[LDA] polar orthorhombic (Pca21) HfO2 with Gd on 6.25% of the cation sites and compensating vacancies on 1.56% of the O sites, (111) film at -3% biaxial strain, one quasi-random Hf30Gd2O63 cell, uniform polarization reversal through the tetragonal structure (remark: the same calculation in r2SCAN+rVV10 missed its lab check; real films switch at far lower fields): intrinsic coercive field for forward switching, from the steepest slope of the energy path = 7.6 MV/cm, backward-switching intrinsic E_c, from the steepest gradient of the energy–polarization path = 6.8 MV/cm
[ωB97M-V//ωB97X-D3(BJ)] the gas-phase dissociation FeCpEt(CO)2⁺ → FeEt(CO)2 + Cp⁺ (remark: not checked against measurements): D(0 K) = 4.39 eV
[PBEsol ΔSCF on r²SCAN+rVV10 geometries] Si(100)-2×1 surface saturated with H–Si–Si–OH dimers, all oriented the same way within a row, C atom (bonded to 3 H and B; one of 3 alike) of intact adsorbed BMe3, θ = 0.85 nm⁻² (remark: not checked against measurements; the surface is metastable, as it has a lower form): core-level C 1s binding-energy shift (relative to C bonded to 3 H and B in gaseous BMe3) = -2.38 eV
[rev-vdW-DF2] bare NiAl(110), ordered monolayer of the amine C8H19N (R-NH2 → RNH2*, R = octyl), 4.33 molecules per nm², 1 per cell (remark: this kind of calculation missed its lab check; such tilts were far too large): chain tilt angle from the surface normal = 34 degrees
[a mean-field microkinetic model on RPBE//rev-vdW-DF2 (worse than guessing on published processes)] thermal ALD of ScSi on Sc/Si-terminated ScSi(010) (axes c < a < b) from Sc(acac)3, then SiH4, then H2, doses: 10 Pa for 2 s then 100 Pa for 10 s then 100 Pa for 10 s, with 5 s purges, acac: acetylacetonate (remark: this model missed its lab check; the model has no silicide that is richer in Si; the precursor already loosens a ligand as it lands; the model has no sink for the precursor's carbon, so any that stays limits growth; saturation is unsure, as dense layers rebuild the surface; no growth of ScSi, with solid SiC favoured; that may be false, as this functional puts deposition too far uphill): net growth per cycle (GPC) of Sc at 100 °C = 0.00 atoms/nm², net growth per cycle (GPC) of Sc at 200 °C = 0.00 atoms/nm², net growth per cycle (GPC) of Sc at 300 °C = 0.00 atoms/nm², net growth per cycle (GPC) of Sc at 400 °C = 0.00 atoms/nm²
[LAK on r²SCAN geometries] amorphous 1:1:4 indium-gallium-zinc oxide, O atom (neighbours Zn at 1.88 Å (which has 4 O), In at 2.06 Å (3 O), In at 2.14 Å (5 O); 2.91 Å from the defect) at an O vacancy with one H 3.6 Å away (charge 0; as H on metal; the missing O was bonded to 2 In and 2 Zn; the metals nearest to the vacant site are In at 1.9 Å, In at 2.2 Å, Zn at 2.3 Å, Zn at 2.5 Å and In at 3.5 Å) (remark: not checked against measurements; a learned potential made the glass; it may ionize in a larger cell; this form is never the stable one in HSE06): isotropic ¹⁷O hyperfine constant a_iso = -63.2 MHz, smallest-magnitude principal value of the ¹⁷O hyperfine tensor = -51.4 MHz, ¹⁷O hyperfine principal value (intermediate in magnitude) = -51.7 MHz, largest-magnitude ¹⁷O A-tensor principal component = -86.6 MHz
[r²SCAN+rVV10] isolated slab with 6 metal-atom layers built from bulk ferroelectric Pca21 HfO2 in the (100) orientation, polarization along c, 1×2 supercell of 51 Å², unpassivated, 1 Al on Hf sites and 1 F on O sites, dopants at the surface cation layer (remark: this method missed its lab check; the doped film is only metastable with the dopants in the middle; includes a rearrangement of a face with the dopants in the middle): E_seg (referenced to the film center, negative if favorable) = -1.513 eV per Al
[r2SCAN] amorphous indium-zinc oxide (2:1 In:Zn), O atom (bonded to 4 In at 2.11 to 2.30 Å), melt-quench model no. 4, without defects (remark: such values missed their lab check; a learned potential made the glass): ¹⁷O quadrupole coupling constant (C_Q) = 4.35 MHz, asymmetry parameter of the nuclear quadrupole interaction = 0.42
[r²SCAN with half a core hole] amorphous 3:1:1 indium-gallium-zinc oxide, O atom (neighbours In at 2.08 Å (which has 5 O), In at 2.20 Å (6 O), In at 2.22 Å (5 O), In at 2.34 Å (5 O); 2.47 Å from the defect) at an O vacancy (charge +2; the missing O was bonded to 3 In and 1 Zn; nearest metals In at 2.2 Å, In at 2.4 Å, Zn at 2.7 Å, In at 2.7 Å and Zn at 2.9 Å), 1 eV smearing, energy calibration from the experimental ZnO peak position (remark: not checked against measurements; a learned potential made the glass): O K-edge absorption cross section at the 1st of 2 peaks = 1.31 Mb, absolute height of the 2nd of 2 peaks in the oxygen K-edge absorption spectrum = 0.72 Mb
[rev-vdW-DF2] dissociation of adsorbed PF into adsorbed F and P on Co/Si-terminated CoSi2(110): TS F···P distance (bond cleavage) = 1.88 angstrom, magnitude of the imaginary frequency at the transition state in the rigid-slab approximation = 161 cm-1, q_Bader(ads) at the TS = -0.69 e, E_ZPE(TS) − E_ZPE(IS) = -0.02 eV
[ωB97M-V/SMD//B3LYP-D4] the aqueous cleavage of the Ge-O bond of Ge(OH)-OGeOH (a cluster model of GeO) by H3PO4, 3 further explicit waters, etchant at 1 mol/L, associative path (remark: this method missed its lab check; in ωB97M-V/SMD it lies below a neighboring minimum, so is no barrier from that side): G_rel of the 2nd TS (H transfer, 25 °C, reference: reactants at infinite separation) = -14.0 kJ/mol
[r2SCAN] CaF2 in Fm-3m, O on F's site next to O on F's site, charge +2, Cs but nearly C2v symmetry, atom: the other of the defect's two O, with 1 O and 4 Ca as neighbours: highest single-atom vibrational wavenumber with all other atoms frozen = 1080 cm-1, Einstein-oscillator wavenumber ν̃_E for one atom vibrating along its second-stiffest axis in an otherwise rigid lattice = 273 cm-1, lowest vibrational wavenumber from the single-atom partial Hessian (all other atoms frozen) = 158 cm-1
[ωB97M-V/SMD//B3LYP-D4] transition state in the aqueous cleavage of the Ge-H bond of GeH2(SiH3)-H (a cluster model of SiGe) by HF with H3O⁺, 3 further explicit waters, etchant at 1 mol/L, its parts already together, direct path with no adduct; at this point: Ge-F forms, Ge-H breaks and 3 H transfers: Ge–H(leaving group) Wiberg bond index = 0.42, IAO partial charge of the central Ge = 0.48 e, leaving H atom charge (IAO) = -0.17 e, Wiberg bond index of the forming Ge–F bond = 0.24
[optB86b-vdW] monolayer GaS supported by a polar CuGaP2Se6 monolayer, √3×√3 on 1×1, 30° twist, polar layer lattice-matched by strain, its polarization P directed toward GaS, contact at its Cu-side surface (remark: not checked against measurements; the polarity is only the starting one, as the polar layer doesn't keep both): electrostatic potential step ΔV (upper minus lower vacuum) = -0.064 V
[r2SCAN] ferroelectric LiNbO3 in R3c, #161, iron at an interstitial site: iron Bader net charge at a total defect charge of +6 = 1.95 e, iron Bader net charge at a total defect charge of -2 = 1.09 e
[r²SCAN on HSE06 geometries] bixbyite In2O3 in Ia-3, #206, bismuth dopant on an indium site, charge +1, spin 1/2, on the In site with 6 O at a mean 2.19 Å, about C2 symmetry, nucleus: In with 6 O at 2.11 to 2.26 Å, 3.44 Å from the atom with the most spin, mean of 2 alike: quadrupolar coupling constant C_Q of ¹¹⁵In = 148 MHz, atomic spin population (Voronoi partitioning) = -0.001 electrons
[r2SCAN] V2AlC in P63/mmc, Ti migration by the vacancy mechanism, on Al's site, paired with a vacancy of Al (remark: this method missed its lab check; diffusion in real samples may be far faster): activation energy of diffusion with equilibrium vacancies, referenced to bulk Al = 4.09 eV
[r2SCAN] amorphous 5:1:3 indium-gallium-zinc oxide, O atom (bonded to 4 In at 2.15 to 2.39 Å), melt-quench model no. 5, without defects (remark: such values missed their lab check; a learned potential made the glass): ¹⁷O quadrupole coupling constant (C_Q) = 2.79 MHz, asymmetry parameter of the nuclear quadrupole interaction = 0.79
[r²SCAN+rVV10] germanium dangling bond with two Si back-bonds and one Ge back-bond near the SiO2/Si0.5Ge0.5(001) interface, Si0.5Ge0.5 relaxed, 0.9 Å into the Si0.5Ge0.5 from interface 1, total charge 0, reaction: Ge• + HF → Ge-F + H (remark: one path at one site in one model; not checked against measurements): ΔE_rxn (separated reactants → separated products) = 0.90 eV
[transition-state theory on RPBE//r²SCAN+rVV10] Ti(0001) with its terrace covered by 3.4 Cl per nm², etch step *TiCl2 + *Cl → TiCl3(g) (the Ti is an adatom, and takes Cl from the terrace), 1.19 nm^2 surface supercell (remark: not checked against measurements; its electronic state is in doubt; r2SCAN+rVV10's magnetism here may be an artefact; the products lie above the transition state): log10 of the rate constant (s⁻¹) from an intermediate at 25 °C = 4.1, log10 of the rate constant (s⁻¹) from an intermediate at 250 °C = 8.0, log10 of the rate constant (s⁻¹) from an intermediate at 600 °C = 10.1
[r²SCAN+rVV10] α-cristobalite SiO2(101) with 4.9 single silanols per nm², band of the O-H stretch of weakly hydrogen-bonded OH bonded to Si (3 modes per cell) at the reacting site after the step O-SiMe3* + WF6 → O-WF5* + SiMe3F (earlier: SiMe3(NMe2) binds at O-H and loses NMe2 as HNMe2), 1.6 nm² cell (remark: such values missed their lab check in r2SCAN+rVV10; the product may have lower forms): lower end of the band's harmonic frequency range = 3748 cm-1, highest harmonic frequency in the band = 3757 cm-1
[RPBE//rev-vdW-DF2] elementary step NiCl2* + H* → NiCl* + HCl* on Ni(111) (remark: this method puts whole depositions too far uphill): reaction energy at infinite separation of the adsorbed species = 1.53 eV
[r²SCAN+rVV10] isolated slab with 6 metal-atom layers built from bulk ferroelectric Pca21 ZrO2 in the (001) orientation, polar axis along c, clean surfaces, labeled by the as-cut polarization (remark: not checked against measurements; the film left that phase as it relaxed, and what it became depends on the search): average M–O_4c bond length on the negative polar face = 2.25 angstrom, mean net atomic charge from Bader analysis for oxygen bonded to 4 cations on the face at the negative end of the polarisation = -1.38 e
[PBEsol on r²SCAN+rVV10 geometries] perovskite superlattice with CaTiO3 and CaZrO3 layered parallel to the (111) plane, 2 then 2 cation planes, unstressed, s.g. Pc, a ≤ b ≤ c in pseudocubic axes (remark: this method missed its lab check): optical relative permittivity parallel to a = 5.36, high-frequency dielectric constant along b = 5.41, high-frequency relative permittivity parallel to the c axis = 5.41